Simulation summary

Crystal & System & Method & Remark & E$_{TS}$ − E(gas-phase reactant) [eV] \\
\hline
reaction Ru(PhEt)(chd)* → Ru(cyclo[C(CH2CH2)CHCHCHCHCH])(chd)* + H* on Ru(10-15) & PhEt: ethylbenzene, chd: 1,3-cyclohexadiene & optB88-vdW//rev-vdW-DF2 & the same calculation in rev-vdW-DF2 missed its lab check & -4.78 \\
reaction Ir(EtCp)(cod)* → Ir(cyclo[CCH2CH2CHCHCH2CH2CH])(EtCp)* + H* on Ir(111) precovered with 3.7 NH per nm² & 1.61 nm² cell, cod: 1,5-cyclooctadiene & optB88-vdW//rev-vdW-DF2 & the same calculation in rev-vdW-DF2 missed its lab check on clean surfaces' barriers; the search may have missed a lower arrangement of the layer; any barrier to entering the layer is left out & -0.59 \\
elementary step Al(CH$_{3}$)I$_{2}$* + * → Al(CH$_{3}$)I* + I* on Mo(110) & - & r2SCAN+rVV10//rev-vdW-DF2 & the same calculation in rev-vdW-DF2 missed its lab check; the path may not begin at the reactant's pose & -1.00 \\
dissociation of adsorbed BH$_{3}$ into adsorbed BH$_{2}$ and H on Cl-precovered Rh(111) (7.0 Cl atoms per nm²) & surface cell area 1.01 nm² & RPBE//rev-vdW-DF2 & any barrier to entering the layer is left out & -0.69 \\